Calculated properties

According to HISS, a scandium substitutional on niobium in rhombohedral intermetallic Zr2Nb3Fe (space group R-3m, no. 166) (8.33% Sc doping) has a density of states within about 0.4 eV of the Fermi level of 0.616 states/eV per atom.